crystal; space group; method; calculated bandgap [eV]
K2ThIBr5; Cm, no. 8; HSE06+D3(BJ); 5.02